With r2SCAN ΔSCF, we obtain for an O atom (of a hydroxyl; neighbours Ga at 1.96 Å (which has 4 O), Ga at 2.04 Å (5 O); H at 0.966 Å; 0.97 Å from the defect) at interstitial H (charge -1; as a hydroxyl; nearest metals Ga at 2.5 Å, Zn at 2.5 Å, Ga at 2.6 Å, Ga at 2.7 Å and Ga at 2.9 Å) in amorphous gallium zinc oxide with an atomic Ga:Zn ratio of 5:1 (remark: a learned potential made the glass; metals trap two of the electrons; without the cell's charged background, about 0.2 eV higher per unit of positive charge) an O 1s core-level binding energy shift relative to the O average in the defect-free film of 0.02 eV.